Simulation summary

| crystal | case | functional | remark | O-Si bond distance [angstrom] | bond length between surface O and adsorbate Sn [angstrom] |
|---|---|---|---|---|---|
| α-cristobalite SiO2(101) slab with single (Q3) silanols at a coverage of 4.9 nm⁻² | surface O atom (bonded to Si, and to Sn of the adsorbate; 0.3 Å below the adsorbate-free surface's top heavy atom) beside the adsorbed product of the step O-SnCl* + Sb(SiMe3)3 → O-Sn(Sb(SiMe3)2)* + SiMe3Cl (earlier: SnCl2 binds at O-H and loses Cl as HCl), 0.61 nm⁻² coverage | r²SCAN+rVV10 | the product may have lower forms | 1.59 | 2.04 |